Computed values

Task: estimate the r²SCAN result for Ti2Ag (I4/mmm, no. 139).
Answer: minimum Ti–Ti interatomic distance 2.79 Å and NN Ti–Ag separation 2.91 Å

Task: estimate the r2SCAN+rVV10 result for GeF2 (Pnma).
Answer: NN Ge–F separation 1.82 Å

Q: What does r²SCAN give for CaNb2O3(PO4)2 (C2/c, no. 15)?
A: The NN P–O separation is 1.51 Å, the NN Nb–O separation is 1.87 Å and the NN Ca–O separation is 2.34 Å.

Task: estimate the r²SCAN result for α-CaAlF5 (C2/c).
Answer: NN Al–F separation 1.76 Å and NN Ca–F separation 2.21 Å